DFT results

crystal & space group & case & method & computed band gap [eV] \\
\hline
Zr$_{2}$IrPtSi$_{2}$ & Pmn2$_{1}$, orthorhombic & (010) surface, thickness t = 13.1 Å & hybrid DFT (HSE06) & 0.00 \\